First-principles data

1. ScAl₂N₃ [I4̄m2]: GGA-PBEsol shear modulus (Hill average) 69.26 GPa, Young's modulus (Hill average) 184.1 GPa, elastic constant C11 329.7 GPa, elastic constant C12 57.40 GPa, elastic constant C13 149.3 GPa
2. AlNbO₄ [P2/c]: SevenNet-l3i5+D3(BJ) (machine-learned potential) shear modulus (Hill average) 75.67 GPa, Young's modulus (Hill average) 201.5 GPa, highest zone-centre vibration of the computed cell 810.0 cm⁻¹, Poisson's ratio (Hill average) 0.331, longitudinal speed of sound in a polycrystal 7.762 km/s, transverse speed of sound in a polycrystal 3.899 km/s
3. KGeAs [P3m1]: PBEsol+D3 shear modulus (Hill average) 21.14 GPa, Young's modulus (Hill average) 53.03 GPa, elastic constant C11 77.20 GPa, elastic constant C12 18.68 GPa, elastic constant C13 21.29 GPa
4. RbNaMgO2 [C2/c]: MACE-MPA-0 (machine-learned potential) shear modulus (Hill average) 21.56 GPa, Young's modulus (Hill average) 56.54 GPa, Poisson's ratio (Hill average) 0.311, longitudinal speed of sound in a polycrystal 4.872 km/s, transverse speed of sound in a polycrystal 2.551 km/s, elastic Debye temperature 333.6 K
5. CsAgC₂ [P4/mmm]: B3LYP+SOC shear modulus (Hill average) 10.31 GPa, Young's modulus (Hill average) 26.69 GPa, elastic constant C11 20.27 GPa, elastic constant C12 9.13 GPa, elastic constant C13 1.07 GPa, elastic constant C33 201.1 GPa
6. HfRh₂Cu [Fm3̄m]: SevenNet-l3i5 (machine-learned potential) shear modulus (Hill average) 40.27 GPa, Young's modulus (Hill average) 112.3 GPa, elastic constant C11 196.6 GPa, elastic constant C12 168.3 GPa, elastic constant C44 78.57 GPa, Poisson's ratio (Hill average) 0.395
7. InAlN₂ [Pmm2]: r²SCAN shear modulus (Hill average) 82.94 GPa, Young's modulus (Hill average) 214.5 GPa, Poisson's ratio (Hill average) 0.293, Vickers hardness (empirical estimate) 12.52 GPa, longitudinal speed of sound in a polycrystal 7.176 km/s
8. Ru₂InSn [P4/mmm]: PET-OMAD-S (machine-learned potential) shear modulus (Hill average) 83.18 GPa, Young's modulus (Hill average) 215.5 GPa, elastic constant C11 288.8 GPa, elastic constant C12 114.7 GPa, elastic constant C13 121.7 GPa, elastic constant C33 283.8 GPa
9. MgCuZn₃O₅ [Imm2]: SevenNet-l3i5 (machine-learned potential) shear modulus (Hill average) 31.27 GPa, Young's modulus (Hill average) 86.46 GPa, Poisson's ratio (Hill average) 0.382, longitudinal speed of sound in a polycrystal 5.764 km/s, transverse speed of sound in a polycrystal 2.516 km/s, elastic Debye temperature 367.1 K
10. Ge₇S₂SeTe₄ [R3m]: PET-MAD-S 1.6 (machine-learned potential) (remark: doubtful: the cell is unstable against strain in DFT) shear modulus (Hill average) 21.59 GPa, Young's modulus (Hill average) 52.36 GPa, elastic constant C11 84.28 GPa, elastic constant C12 23.52 GPa, elastic constant C13 21.70 GPa, elastic constant C33 24.65 GPa
11. WZnAl₂ [I4̄m2]: HSE shear modulus (Hill average) 116.1 GPa, Young's modulus (Hill average) 279.8 GPa, elastic constant C11 282.6 GPa, elastic constant C12 130.1 GPa, elastic constant C13 69.83 GPa, elastic constant C33 317.9 GPa
12. Bi₂O₂Se [I4/mmm]: PET-OMAD-S (machine-learned potential) shear modulus (Hill average) 30.33 GPa, Young's modulus (Hill average) 81.21 GPa, elastic constant C11 180.3 GPa, elastic constant C12 63.34 GPa, elastic constant C13 35.48 GPa, elastic constant C33 139.0 GPa; vs measured: Young's modulus 59.9 GPa
13. Cd₂Zn₂SeTe₃ [R3m]: PET-OMAD-S (machine-learned potential) shear modulus (Hill average) 17.71 GPa, Young's modulus (Hill average) 47.08 GPa, elastic constant C11 70.07 GPa, elastic constant C12 31.97 GPa, elastic constant C13 31.14 GPa, elastic constant C33 85.09 GPa
14. CoIrSb₂Te₂ [P2₁]: SevenNet-0 (machine-learned potential) shear modulus (Hill average) 31.86 GPa, Young's modulus (Hill average) 87.18 GPa, highest zone-centre vibration of the computed cell 166.2 cm⁻¹, energy of mixing from IrSbTe and CoSbTe in the P213 structure -4.045 meV/atom, Poisson's ratio (Hill average) 0.368, longitudinal speed of sound in a polycrystal 4.011 km/s
15. Zn₂As₃Br [C2/c]: PET-MAD-S 1.6+D3(BJ) (machine-learned potential) shear modulus (Hill average) 29.76 GPa, Young's modulus (Hill average) 74.15 GPa, Poisson's ratio (Hill average) 0.246, longitudinal speed of sound in a polycrystal 4.031 km/s, transverse speed of sound in a polycrystal 2.341 km/s, elastic Debye temperature 275.2 K
16. InGeS [R3̄m]: rVV10 shear modulus (Hill average) 19.74 GPa, Young's modulus (Hill average) 50.37 GPa, elastic constant C11 83.03 GPa, elastic constant C12 26.87 GPa, elastic constant C13 19.28 GPa, elastic constant C33 51.06 GPa
17. ZrAg₂In [P2/m]: PET-OMat-S (machine-learned potential) shear modulus (Hill average) 27.70 GPa, Young's modulus (Hill average) 74.48 GPa, Poisson's ratio (Hill average) 0.344, longitudinal speed of sound in a polycrystal 3.702 km/s, transverse speed of sound in a polycrystal 1.804 km/s, elastic Debye temperature 220.2 K
18. IrSbSe [Pmn2₁]: PET-MAD-S 1.6 (machine-learned potential) shear modulus (Hill average) 71.34 GPa, Young's modulus (Hill average) 179.4 GPa, Poisson's ratio (Hill average) 0.258, longitudinal speed of sound in a polycrystal 4.601 km/s, transverse speed of sound in a polycrystal 2.629 km/s, elastic Debye temperature 314.9 K
19. Sn₃Pb₃S₂Se₄ [C2]: PET-OMAD-S (machine-learned potential) shear modulus (Hill average) 22.84 GPa, Young's modulus (Hill average) 59.55 GPa, highest zone-centre vibration of the computed cell 192.6 cm⁻¹, Poisson's ratio (Hill average) 0.304, longitudinal speed of sound in a polycrystal 3.376 km/s, transverse speed of sound in a polycrystal 1.792 km/s
20. SrGe₂Te₃ [P3̄m1]: PET-OMAD-S (machine-learned potential) shear modulus (Hill average) 27.11 GPa, Young's modulus (Hill average) 67.36 GPa, elastic constant C11 75.57 GPa, elastic constant C12 17.31 GPa, elastic constant C13 34.91 GPa, elastic constant C33 68.12 GPa
21. ScIrCo₄ [F4̄3m]: SevenNet-l3i5 (machine-learned potential) shear modulus (Hill average) 71.82 GPa, Young's modulus (Hill average) 188.3 GPa, elastic constant C11 262.9 GPa, elastic constant C12 117.3 GPa, elastic constant C44 71.20 GPa, Poisson's ratio (Hill average) 0.311
22. HfTiMnPt [P4mm]: PET-OMat-S (machine-learned potential) shear modulus (Hill average) 56.91 GPa, Young's modulus (Hill average) 153.6 GPa, elastic constant C11 255.0 GPa, elastic constant C12 106.2 GPa, elastic constant C13 142.4 GPa, elastic constant C33 243.6 GPa
23. Cs₂AuCl [P4/mmm]: SevenNet-l3i5 (machine-learned potential) shear modulus (Hill average) 5.57 GPa, Young's modulus (Hill average) 14.53 GPa, elastic constant C11 24.21 GPa, elastic constant C12 6.32 GPa, elastic constant C13 6.54 GPa, elastic constant C33 23.59 GPa
24. Ca₃BPO₃ [P6₃/mmc]: MACE-MPA-0+D3(BJ) (machine-learned potential) shear modulus (Hill average) 43.16 GPa, Young's modulus (Hill average) 105.9 GPa, elastic constant C11 152.6 GPa, elastic constant C12 40.26 GPa, elastic constant C13 21.97 GPa, elastic constant C33 115.7 GPa